According to DFT (PBEsol), Li4NCl (R-3m, no. 166) (+1% biaxial strain parallel to (0001), zero out-of-plane strain) has a m_e* of 0.43 m_0.
According to DFT-LDA, CaInAlCl5F (P1, no. 1) has a calculated bandgap of 3.5 eV.
At the r2SCAN+SOC level, ZnHgTe2 (P3m1, no. 156) (+3% biaxial strain parallel to (11-20), zero out-of-plane strain) shows an E_strain of 16.98 meV/atom and an avg. in-plane stress (+ = tension) of 2.678 GPa.
According to AM05, zirconium dialuminide (P6/mmm, no. 191) (remark: without LO-TO splitting) has a highest phonon wavenumber at q = 0 (without LO–TO splitting) of 412 1/cm.
According to DFT (r2SCAN), Pb5S3Se2 (C2/m, no. 12) (remark: doubtful) has a m_e* of 0.16 m_0.
At the DFT (PBEsol) level, LiGaSeS (I2_12_12_1, no. 24) shows a static ε_r of 8.
According to GFN1-xTB (tight binding), Sn5Ge4Si (Imm2, no. 44) (sheared by +1.5% between the [001] and [100] axes) has an E_strain of 0.444 meV/atom and a τ of 0.347 GPa.
At the DFT (PBEsol) level, CdZnSnO4 (Imma, no. 74) shows a V/N of 13 Å3/atom.
At the DFT (PBEsol) level, AgO2 (Immm, no. 71) shows a V/N of 13 Å3/atom.
According to HSE06+D3(BJ), ScV3O4Br4 (Fmm2, no. 42) has a calculated bandgap of 2.4 eV.
At the PET-MAD-S 1.6 (machine-learned potential) level, Cd3Al3Sb2AsSe3 (Cm, no. 8) shows a Hill shear modulus of 23.60 GPa, an E_VRH of 61.46 GPa, a highest zone-center phonon frequency of the computed cell of 337.6 1/cm, a mixing energy relative to CdAlAsSe and CdAlSbSe in the R3m structure of 1.223 meV/atom, a Poisson's ratio (Voigt–Reuss–Hill average) of 0.302 and a speed of sound (longitudinal, polycrystalline) of 4.145 km/s.
According to AM05, dicobalt silicide (P-62m, no. 189) has a DOS near E_F (about ±0.2 eV) of 0.986 states/eV per atom, a degree of spin polarisation around E_F of -47.54 % and a largest local magnetic moment (spin contribution) of 0.977 μ_B.